Computed values

Compound & Symmetry & System & Method & Share of the lattice thermal conductivity that is tunnelling between modes at 300 K by the Boltzmann equation in a learned potential, with one element's mass changed [%] & Share of the heat-carrying phonons' scattering that is by four-phonon collisions at 300 K by the Boltzmann equation in a learned potential, with one element's mass changed [%] & Free path beyond which half of the heat is carried at 300 K by the Boltzmann equation in a learned potential, with one element's mass changed [nm] & Lattice thermal conductivity along a at 300 K by the Boltzmann equation in a learned potential, with one element's mass changed [W/(m K)] & Lattice thermal conductivity along b at 300 K by the Boltzmann equation in a learned potential, with one element's mass changed [W/(m K)] & Lattice thermal conductivity along c at 300 K by the Boltzmann equation in a learned potential, with one element's mass changed [W/(m K)] \\
\hline
orthorhombic Sc2SnO5 & Cmcm & temperature: 300, mass of: Sn, mass: 47.9 & Boltzmann equation in PET-MAD, on a structure that the potential relaxed and DFT didn't, with Sn's mass set to 47.9 & 3.83 & 6.5 & 77.4 & 17.85 & 12.84 & 16.98 \\
stannite Cu2CdSiTe4 & - & temperature: 300, mass of: Cd, mass: 200.6 & Boltzmann equation in PET-MAD, on a structure that the potential relaxed and DFT didn't, with Cd's mass set to 200.6 & 2.02 & 14.3 & 129.3 & 4.11 & 4.11 & 3.76 \\
orthorhombic dicalcium stannate & Pbam & temperature: 300, mass of: Sn, mass: 91.2 & Boltzmann equation in PET-MAD, on a structure that the potential relaxed and DFT didn't, with Sn's mass set to 91.2 & 3.57 & 4.9 & 27.2 & 8.52 & 8.24 & 16.78 \\
trigonal Y2In4S9 & P-3c1 & temperature: 300, mass of: Y, mass: 121.8 & Boltzmann equation in PET-MAD, on a structure that the potential relaxed and DFT didn't, with Y's mass set to 121.8 & 11.87 & 10.1 & 40.8 & 2.55 & 2.55 & 3.29 \\
orthorhombic Cd2BeTe3 & Cmc2_1 & temperature: 300, mass of: Cd, mass: 200.6 & Boltzmann equation in PET-MAD, on a structure that the potential relaxed and DFT didn't, with Cd's mass set to 200.6 & 1.63 & 16.4 & 146.1 & 2.66 & 3.32 & 3.53 \\
monoclinic Ca2Sn3O8 & C2/m & temperature: 300, grain: 20, mass of: Sn, mass: 47.9 & Boltzmann equation in PET-MAD, on a structure that the potential relaxed and DFT didn't, with Sn's mass set to 47.9 & 3.27 & 3.4 & 50.8 & 8.16 & 12.84 & 12.85 \\
LiMnVO4 & Cmcm & temperature: 300, mass of: Li, mass: 63.5 & Boltzmann equation in PET-OMat, on a structure that the potential relaxed and DFT didn't, with Li's mass set to 63.5 & 15.01 & 14.1 & 13.4 & 2.07 & 2.91 & 3.14 \\